{"formula": "tetragonal La4Al", "sg": "I4/m", "xc": "r2SCAN meta-GGA", "elastic constant (C11) [GPa]": 59.2, "elastic constant (C12) [GPa]": 22.7, "elastic constant (C13) [GPa]": 24.8, "elastic constant (C33) [GPa]": 60.8, "elastic constant (C44) [GPa]": 24.8, "elastic constant (C66) [GPa]": 16.7}
{"formula": "Fe6Ni5Pd", "sg": "Cmmm", "xc": "r2SCAN meta-GGA", "elastic constant (C44) [GPa]": 111, "elastic constant (C55) [GPa]": 112, "elastic constant (C66) [GPa]": 137}
{"formula": "tetragonal YZrRuIr", "sg": "P4mm", "xc": "r2SCAN meta-GGA", "elastic constant (C11) [GPa]": 244, "elastic constant (C12) [GPa]": 127, "elastic constant (C13) [GPa]": 109, "elastic constant (C33) [GPa]": 247, "elastic constant (C44) [GPa]": 58.8, "elastic constant (C66) [GPa]": 61.9}
{"formula": "hexagonal Sc2ZrB6", "sg": "P6/mmm", "xc": "r2SCAN meta-GGA", "elastic constant (C11) [GPa]": 534, "elastic constant (C12) [GPa]": 48.9, "elastic constant (C13) [GPa]": 83.2, "elastic constant (C33) [GPa]": 413, "elastic constant (C44) [GPa]": 214}
{"formula": "monoclinic Sr2P6O17", "sg": "P21", "xc": "r2SCAN meta-GGA", "elastic constant (C44) [GPa]": 21.5, "elastic constant (C55) [GPa]": 36.0, "elastic constant (C66) [GPa]": 20.2, "elastic constant (C15) [GPa]": 3.2, "elastic constant (C25) [GPa]": 2.4, "elastic constant (C35) [GPa]": -7.8}
{"formula": "monoclinic LiOH·H2O", "sg": "C2/m", "xc": "r²SCAN+rVV10", "elastic constant (C44) [GPa]": 19.0, "elastic constant (C55) [GPa]": 22.7, "elastic constant (C66) [GPa]": 18.6, "elastic constant (C15) [GPa]": 14.9, "elastic constant (C25) [GPa]": 7.6, "elastic constant (C35) [GPa]": -0.1}
{"formula": "tetragonal Cu2MnAlSe4", "sg": "I-4", "xc": "r2SCAN meta-GGA", "elastic constant (C16) [GPa]": 0.5}
{"formula": "orthorhombic Sc3Ti", "sg": "Imm2", "xc": "r2SCAN meta-GGA", "elastic constant (C44) [GPa]": 34.7, "elastic constant (C55) [GPa]": 26.2, "elastic constant (C66) [GPa]": 36.2}
{"formula": "monoclinic YIn3Se6", "sg": "P21/m", "xc": "r²SCAN+rVV10", "elastic constant (C44) [GPa]": 17.3, "elastic constant (C55) [GPa]": 28.3, "elastic constant (C66) [GPa]": 28.9, "elastic constant (C15) [GPa]": 2.3, "elastic constant (C25) [GPa]": 1.6, "elastic constant (C35) [GPa]": 3.2}
{"formula": "tetragonal ZrTiSb", "sg": "I4/mmm", "xc": "r2SCAN meta-GGA", "elastic constant (C11) [GPa]": 162, "elastic constant (C12) [GPa]": 96.2, "elastic constant (C13) [GPa]": 88.6, "elastic constant (C33) [GPa]": 209, "elastic constant (C44) [GPa]": 40.1, "elastic constant (C66) [GPa]": 117}
{"formula": "monoclinic Y4AuSeS2", "sg": "P2/m", "xc": "r2SCAN meta-GGA", "elastic constant (C44) [GPa]": 58.7, "elastic constant (C55) [GPa]": 56.4, "elastic constant (C66) [GPa]": 41.7, "elastic constant (C15) [GPa]": -19.0, "elastic constant (C25) [GPa]": 25.9, "elastic constant (C35) [GPa]": -2.6}
{"formula": "Ta4MoSe10", "sg": "Cm", "xc": "r²SCAN+rVV10", "elastic constant (C11) [GPa]": 73.1, "elastic constant (C12) [GPa]": 33.0, "elastic constant (C13) [GPa]": 48.3, "elastic constant (C22) [GPa]": 175, "elastic constant (C23) [GPa]": 24.0, "elastic constant (C33) [GPa]": 72.3}
{"formula": "cubic Cu6ZrWS8", "sg": "F-43m", "xc": "r2SCAN meta-GGA", "elastic constant (C11) [GPa]": 98.7, "elastic constant (C12) [GPa]": 14.7, "elastic constant (C44) [GPa]": 19.9}
{"formula": "triclinic Sr3Ga8Ti3O20", "sg": "P-1", "xc": "r²SCAN+U", "elastic constant (C24) [GPa]": -7.0, "elastic constant (C25) [GPa]": -8.0, "elastic constant (C26) [GPa]": -20.8, "elastic constant (C34) [GPa]": -14.5, "elastic constant (C35) [GPa]": -22.1, "elastic constant (C36) [GPa]": -4.5}
{"formula": "orthorhombic Y2Co3Ga9", "sg": "Cmcm", "xc": "r2SCAN meta-GGA", "elastic constant (C11) [GPa]": 233, "elastic constant (C12) [GPa]": 94.7, "elastic constant (C13) [GPa]": 55.3, "elastic constant (C22) [GPa]": 232, "elastic constant (C23) [GPa]": 64.2, "elastic constant (C33) [GPa]": 206}
{"formula": "double perovskite Sr2CoUO6", "xc": "r²SCAN+U", "elastic constant (C44) [GPa]": 62.9, "elastic constant (C55) [GPa]": 51.8, "elastic constant (C66) [GPa]": 42.8, "elastic constant (C15) [GPa]": -0.3, "elastic constant (C25) [GPa]": 0.9, "elastic constant (C35) [GPa]": -0.1}